A (01-12)-oriented surface of Li2BaMg2Si2 (space group R-3m) (Ba termination above Li and, on the other side, Li termination above Mg) was studied in r2SCAN, where its average surface formation energy equals 0.87 J m-2 and its average isotropic surface stress (positive = tensile) equals 0.6 N/m.

Within r2SCAN, a (1 0 1)-oriented surface of Ba3ZrRuO7 (space group I4mm) (Ba termination above O, Ba and O and, on the other side, O termination above Ba, O and ZrO) is found to have an average surface formation energy of 1.05 J m-2 and an average isotropic surface stress (positive = tensile) of 1.9 N/m.

A (10-10)-oriented surface of Ho3Mn3Ga2Si (space group P-62m) (a half layer of Ho termination above Ho, Ga and Mn and, on the other side, a half layer of Ho termination above Ga and Mn) was studied in r2SCAN, where its average surface formation energy equals 1.67 J m-2 and its average isotropic surface stress (positive = tensile) equals 1.2 N/m.

Within r2SCAN, the (110) surface of AlV2O4 (space group I41/amd) (ending in Al over V2O4 and, on the other side, ending in V2O4 over Al) is found to have an average surface formation energy of 1.97 J m-2 and an average isotropic surface stress (positive = tensile) of 1.1 N/m.